HfZrMo4N6 [P312], -0.5% biaxial strain in the (0001) plane by DFT (PBEsol) → computed band gap 0.0 eV
2H-GaP by DFT (PBE) (remark: doubtful) → static dielectric constant 13 [observed: GaP (cubic, F-43m): static permittivity 11.1]
K2InAs [P6_3/mmc] by DFT (PBEsol) → formation energy -0.2 eV/atom
HfTiSn3S5Se5 [P3m1], -1.5% biaxial strain in the (0001) plane by PBE+D3(BJ) → computed band gap 0.0 eV
Pt3CoNi8 [Pmmm] by DFT (PBEsol) → formation energy -0.1 eV/atom
Mg2HfZrSi2 [P-3m1] by DFT (PBE) → volume 18 Å³/atom
Cd3Se2Te [P3m1], P3m1 order with 33% unlike pairs by PBE0@PBE → computed band gap 1.5 eV
cubic SrTiO3, -0.75% biaxial strain in the (001) plane by r2SCAN meta-GGA → energy relative to the unstrained cell 1.786 meV/atom, mean in-plane stress, positive in tension -3.075 GPa
ScIn7N8 [C2/m], -2% uniaxial strain along [001] by DFT (PBE) → longest distance from N to its first shell of neighbours 2.379 Å, mean transverse strain 0.517 %
YNbO4 [P-4m2], at 4 GPa by DFT (PBEsol) (remark: doubtful) → electron effective mass 0.59 m_e
Hg2CuTi-type Ti2CoSi, +2% biaxial strain in the (001) plane by DFT (PBE) → volume 14 Å³/atom
InTiO3 [Pm-3m] by r2SCAN meta-GGA (remark: without LO-TO splitting) → highest zone-center phonon 534 cm-1